When the reaction Zr-O + H2O → Zr-OH + H-O of one molecule with one Zr-O bond in amorphous Zr2Al2O7 (at one 2.06 Å bond picked as typical, with the attacked Zr bonded to 8 O, and the leaving O to 3 Zr at angles of 111° and 121° to the bond, in the product) is calculated with r²SCAN+rVV10 (remark: a learned potential made the glass; other bonds change too; the attacked bond doesn't fully break), the Bader charge on the attacked Zr atom is 2.68 e, the partial charge (Bader) on the leaving O is -1.33 e, the atoms-in-molecules (AIM) net charge of the molecule's oxygen is -1.37 e and the Bader effective charge of the H atom that undergoes transfer is 0.61 e.
We ran r²SCAN+rVV10 on the reaction Zr-O + H2 → Zr-H + H-O of one molecule with one Zr-O bond in a-ZrO2 (product side, one reacting bond of 2.07 Å picked for a low-energy TS, attacked Zr centre bearing 6 O, departing O bearing 3 Zr at 126° and 129° to the reacting bond) (remark: a learned potential made the glass; other bonds change too; the attacked bond doesn't fully break) and found that its Bader charge on the attacked Zr atom is 2.64 e, its partial charge (Bader) on the leaving O is -1.34 e, its AIM charge on the attacking hydrogen atom from the reactant molecule is -0.56 e and its Bader effective charge of the H atom that undergoes transfer is 0.66 e.
We ran r²SCAN+rVV10 on the reaction Zr-O + H2O → Zr-OH + H-O of one molecule with one Zr-O bond in amorphous ZrSiO4 (at one 2.12 Å bond picked as typical, with the attacked Zr bonded to 7 O, and the leaving O to 3 Zr at angles of 109° and 132° to the bond, with the molecule beside it, before it reacts) (remark: a learned potential made the glass; other bonds change too) and found that its Bader charge on the attacked Zr atom is 2.70 e, its partial charge (Bader) on the leaving O is -1.30 e, its atoms-in-molecules (AIM) net charge of the molecule's oxygen is -1.36 e and its Bader effective charge of the H atom that undergoes transfer is 0.67 e.